Simulation summary

Calculations on the removal of one surface atom as InF3(g) on initially clean amorphous InGaZnO4 after adsorption of 7.7 HF/nm² (1.16 nm² supercell) with rev-vdW-DF2//r2SCAN+rVV10 (remark: not checked against measurements; a rebuilt layer, which a real surface needn't reach; an upper bound; one patch of a glass that a learned potential made) yield a removal energy (at the easiest site found, with any ligands taken from the surface) of 4.15 eV.

With rev-vdW-DF2, we obtain for isolated Re atom on substrate-free 1H-TaS2 single layer with a through-thickness S divacancy, one S atom missing from each face at the same lateral site (adsorbed state, relaxed) a Bader charge of Re of -0.62 e, a Hirshfeld moment of Re of 0.00 μB, a net spin moment of 0 μB and a shortest Re-Ta distance of 2.44 Å.

Calculations on the reaction SiH3CH3* → SiH2CH3* + H* on Si-terminated tetragonal MoSi2(112) precovered with 14.5 F per nm² (1.24 nm² cell) with harmonic transition-state theory on RPBE//rev-vdW-DF2 (remark: the layer has a lower arrangement that the search missed; the surface itself rearranges; the layer rearranges into a higher form than its reference, and a lower one may exist; may include a further rebuilding of the surface) yield a log10 of the reaction probability per collision from the gas (300 °C, if the layer doesn't block it) of -18.0.

Calculations on interstitial helium at a coherent (111) twin boundary in carbon (Fd-3m) (defect charge of 0) with r²SCAN (remark: not checked against measurements) yield a segregation energy (on the lowest site in the fault, negative if bound) of -1.464 eV.

With r2SCAN-D4//ωB97X-D3(BJ), we obtain for gas-phase BCl2(NCO) fragmentation yielding BCl2 and NCO (remark: not checked against measurements) a bond dissociation energy at 0 K of 5.45 eV.

With LDA + Kubo-Greenwood on PBEsol geometries, we obtain for a random distribution of aluminum vacancies in Pt2Al3 (P-3m1) (10% of Al sites, equivalent to 6.0 per 100 total lattice sites, no thermal vibrations, isotropic average) (remark: not checked against measurements; spin-orbit coupling, which is left out, would probably raise it) a residual resistivity of 44.8 μΩ cm and a residual resistivity per defect concentration of 7.5 μΩ cm per % of sites.

With r2SCAN+rVV10, we obtain for a surface Si atom (bonded to 4 O, and to O of the adsorbate; 1.5 Å below the adsorbate-free surface's top heavy atom) beside intact adsorbed HCOOH on dehydrated a-SiO2 surface carrying free OH groups (1.4 per nm²) alongside strained, exposed Si atoms (coverage 0.69 × 10¹⁴ cm⁻²) (remark: one small patch, and a learned potential made the glass; the surface is metastable, as it has a lower form; at best metastable, as a reacted form is lower) a shortest bond length Si-O of 1.69 Å, a longest bond length Si-O of 1.74 Å and a bond length Si-O (to the adsorbate) of 1.87 Å.

Calculations on the reaction Ru(tmm)(CO)3 → Ru(tmm)(CO)2* + CO* (Ru(tmm)(CO)3 = tricarbonyl(trimethylenemethane)ruthenium) at a full inhibitor layer of methanesulfonic acid (bound by MeSO3H → CH3SO3* + ½ H2; 5.7 per nm²), less one molecule per cell, on bare Ru(0001) (1.57 nm² cell, gas at 10 Pa) with transition-state theory on optB88-vdW//r2SCAN+rVV10 (remark: not checked against measurements; a structure isn't fully relaxed; a surface atom is drawn up, over an unknown barrier; from a constrained structure, not a true saddle; the inhibitors move aside, over an unknown barrier; with estimated vibrations) yield a log10 of the rate constant of the reaction from the adsorbed state in s⁻¹ (250 °C) of -22.3.

With r2SCAN+rVV10 on r2SCAN geometries, we obtain for an added Ru atom in a-Ga2O3 (total charge +1, EF halfway between the band edges, sample mean over cells with the metal at each cell's lowest-energy site) (remark: not checked against measurements; a learned potential made the glass; an electronic state is unsure) a solution energy (against bulk Ru) of 1.21 eV and a solution energy (against a free Ru atom) of -5.46 eV.

Calculations on a H interstitial defect (H_i) in diamond cubic silicon (Fd-3m) (overall spin moment 1 μB when the defect charge is 0, 0 μB when it is -1, metastable arrangement when it is 0) with DD-r2SCAN (remark: one charge is never the lowest (negative U)) yield a mass-weighted displacement ΔQ between the charge states (0/-1) of 1.41 amu^½ Å and a largest displacement of an atom between the charge states (0/-1) of 0.25 Å.

With LAK + defect scattering theory, we obtain for interstitial O in HfSi2 (Cmcm) (remark: not checked against measurements) a residual resistivity in the dilute limit (averaged over directions) of 34.2 μΩ cm per at.%.

With optB88-vdW//rev-vdW-DF2, we obtain for a cyclo[C(CHCH3)CHCHCHCH] adsorbate on Ni-terminated Ni2Si(100) in the δ phase (setting with b < a < c) (remark: the same calculation in rev-vdW-DF2 missed its lab check on binding energies) a harmonic free energy of adsorption at 10 Pa (200 °C) of -1.16 eV, a harmonic free energy of adsorption at 10 Pa (300 °C) of -0.86 eV and a harmonic free energy of adsorption at 10 Pa (400 °C) of -0.57 eV.

Calculations on GaAs:Bi (F-43m, [Bi] = 1.4×10²¹ cm⁻³, 6.25% of the As sublattice) (neutral dopants in a periodic supercell, undoped r2SCAN lattice parameters, without SOC) with LAK on r2SCAN geometries (remark: not checked against measurements) yield a band velocity relative to the undoped band's (corrected for the array's band folding, conduction band, at the level that one electron per dopant would reach) of 1.02, a spectral weight kept by the unfolded band (conduction band, at the level that one electron per dopant would reach) of 96 %, a share of the band on Bi (conduction band, at the level that one electron per dopant would reach) of 2.2 % and a share of the band on the replaced atom before doping (conduction band, at the level that one electron per dopant would reach) of 2.4 %.

With ωB97X-D3(BJ), we obtain for the reactant complex of the gas-phase reaction Ru(tmm)(CO)2 + Si(OH)(CH3)(OSiH3)2 → RuH(OSi(CH3)(OSiH3)2)(tmm)(CO)2 (singlet; second reactant: a molecular model of a silanol beside a methyl; surface modeled: a low-k organosilicate; tmm: trimethylenemethane) an entropy at 298 K and 1 bar relative to the separated reactants of -209.5 J/(mol K), a Ru-Si distance (additional bond between the two reactants) of 2.45 Å, a Ru-Si Mayer bond order (additional bond between the two reactants) of 0.62, a Ru-H distance (additional bond between the two reactants) of 1.64 Å, a Ru-H Mayer bond order (additional bond between the two reactants) of 0.50 and a C-Si distance (additional bond between the two reactants) of 2.79 Å.

Calculations on gaseous Si(vinyl)Cl2⁻ (singlet, anion of: dichloro(vinyl)silicon) with ωB97X-D3(BJ) yield a Hirshfeld charge on the Si atom of -0.06 e, a Hirshfeld charge on the vinyl ligand of -0.30 e and a Hirshfeld charge on each Cl atom of -0.32 e.

Calculations on SiCl* → Cl* + Si* on Co(0001) with optB88-vdW//rev-vdW-DF2 (remark: not checked against measurements) yield a reaction energy (each species adsorbed separately) of -0.08 eV.

Calculations on atomic H adsorbed on a free monolayer of MoS2, with one top S in 16 missing (coverage of 0.72 × 10¹⁴ cm⁻²) with r2SCAN+rVV10 yield a shortest bond from adsorbate H to surface Mo of 2.00 Å.

Calculations on a free-standing (110) slab of monoclinic (P21/c) HfO2 with 8 cation layers (double-sided H2O adsorption, 2 per side per 38 Å² cell) with PBEsol on r2SCAN+rVV10 geometries (remark: not checked against measurements; sensitive to the arrangement of H) yield a magnitude of the difference between its faces' vacuum levels of 0.01 eV.

Calculations on pyridine adsorbed on amorphous Si3N4 with 4.3 NH2 and 4.3 NH per nm² (not dissociated, surface concentration 0.86E14 cm-2) with RPBE-D3//r2SCAN+rVV10 (remark: not checked against measurements; one small patch, and a learned potential made the glass; the surface is metastable, as it has a lower form) yield an adsorption energy (negative if bound) of -0.65 eV.

Calculations on Zr5AlPb3 (P63/mcm) (r2SCAN structure) with r2SCAN + Boltzmann transport with a constant mean free path (remark: this method missed its lab check; the mean Hall coefficient's sign depends on the scattering that is assumed; the bands' parts of the mean Hall coefficient nearly cancel, so unequal scattering could change even its sign; so anisotropic that a polycrystal's value can lie far from the mean) yield an ordinary weak-field Hall coefficient at 295 K (negative if electron-like) (field along a) of -3.13 ×10⁻¹⁰ m³/C, an ordinary weak-field Hall coefficient at 295 K (negative if electron-like) (field along c) of 4.69 ×10⁻¹⁰ m³/C and an ordinary weak-field Hall coefficient at 295 K (negative if electron-like) (averaged over directions) of -0.523 ×10⁻¹⁰ m³/C.

With LAK on r2SCAN geometries, we obtain for Nb-doped β-Ga2O3 (C2/m, 2.5% of Ga sites substituted, 9.5×10²⁰ cm⁻³) (ordered array of neutral impurities, 6 nearest-neighbor O, pure host's r2SCAN lattice, local symmetry Cs, spin-orbit coupling neglected) (remark: the same calculation in HSE06 missed its lab check; dopant states pin the Fermi level, so the carrier count is an estimate) a rise of the absorption edge (undoped host with as many electrons in rigid bands) of 0.684 eV, an optical effective mass (undoped host with as many electrons in rigid bands) of 0.370 m_e and a unscreened plasma energy (undoped host with as many electrons in rigid bands) of 1.30 eV.

With r2SCAN+rVV10, we obtain for wurtzite ZnO doped with Sc (4.17% of cation sites), charge-compensated by cation vacancies (2.08% of cation sites) (zero external stress, random alloy modelled by one Zn45Sc2O48 SQS) (remark: this method missed its lab check) an optical permittivity perpendicular to c of 4.26 and an optical permittivity along c of 4.31.

Calculations on Na replacing Si (Na_Si) in 4H-silicon carbide (P63mc) (2a site, CN = 4 (C), d_avg = 1.88 Å) with DD-RSH-CAM yield a transition level above valence band (-2/-3) of 2.35 eV and a transition level below conduction band (-2/-3) of 0.99 eV.

With HSE06 on r2SCAN geometries, we obtain for a Ga atom (bonded to 5 O at 1.89 to 2.18 Å) in amorphous In-Ga oxide (In:Ga = 3:1) (defect-free, quenched sample 2) (remark: such values missed their lab check; a learned potential made the glass) a quadrupole coupling C_Q of ⁷¹Ga of -7.3 MHz.

With BEEF-vdW on rev-vdW-DF2 geometries, we obtain for an ordered monolayer of the thiol C6HF5S (R-SH → RS* + H*, R = pentafluorophenyl, H* on a surface anion) on bare (0001)-oriented α-Al2O3 substrate (2.04 molecules per square nanometre, with 2 in the computational cell) (remark: this kind of calculation missed its lab check; such changes were mostly too negative; a surface atom has sunk, which raises the work function, and another form may be as low) a change in work function on coating (the step in the vacuum level, with no band bending) of 1.05 eV.

Calculations on rutile-type TiO2 with 1 Be and 1 W substituted on the Ti sublattice per 8-formula-unit cell (lowest-energy configuration found, zero stress, space group P1) with DFT-LDA (remark: not checked against measurements; the rutile cell is partly reconstructed) yield a calculated band gap of 2.20 eV.

Calculations on the reaction Ga* + 3 F* + 3 Hhfac(g) → Ga vacancy + Ga(hfac)3(g) + 3 HF(g) at a top Ga atom (originally bonded to 3 F and 2 O) on fluorinated β-Ga2O3(010), with 11.6 F per nm² (1.37 nm² cell) with ωB97M-V//r2SCAN+rVV10 (remark: r2SCAN+rVV10 missed its lab check on which materials etch; the surface is metastable, as it has a lower form) yield an overall reaction energy per atom removed of 3.31 eV.

With r²SCAN, we obtain for an H atom (neighbours Ga at 1.71 Å (which has 3 O), In at 1.95 Å (5 O); nearest O at 2.60 and 2.72 Å) at an O vacancy holding one H (charge -1; as H on metal; the missing O was bonded to 1 In and 2 Ga; nearest metals Ga at 1.9 Å, In at 2.0 Å, Ga at 2.7 Å, Zn at 3.1 Å and Zn at 3.3 Å) in amorphous multicomponent oxide with In, Ga and Zn cations in a mole ratio of 2:1:1 (remark: such values missed their lab check, which had only other elements; a learned potential made the glass; it may ionize in a larger cell; metals trap two of the electrons, and in HSE06 such forms are almost never as stable as charge +1) a quadrupole coupling C_Q of ²H of 0.069 MHz and a field-gradient asymmetry η of 0.16.

Calculations on the gas-phase reaction W(NEt2)5 → W(NHEt)(NEt2)4 + C2H4 with r2SCAN-D4//PBE0-D3(BJ) (remark: not checked against measurements) yield a reaction enthalpy at 298 K of 42.9 kJ/mol.

With RPBE, we obtain for complex of one Al atom on an Pt site and one Pt vacancy in platinum dialuminide (Fm-3m) (remark: not checked against measurements) a binding energy (positive if they attract) (Pt vacancy and Al on Pt's site) of -0.03 eV.

Calculations on the gas-phase dissociative ionization e⁻ + EtNH2 → NH2CH2CH2 + H⁺ + 2 e⁻ (parent molecule: ethylamine) with r2SCAN-D4//ωB97X-D3(BJ) yield a thermochemical threshold energy at 0 K of 17.69 eV.

With r2SCAN+rVV10, we obtain for a freestanding (101)-oriented ZrO2 thin film 8 cation layers thick, cut from the ferroelectric orthorhombic Pca2_1 phase (c as the polar axis, uptake of 1 H2O per surface plus transfer of 1 H⁺ from the positive to the negative surface, cell area 37 Å²) (remark: not checked against measurements) a change from the bulk in the spacing between cation layers 7 and 8 (counted from the polarization's positive face) of -4.5 %.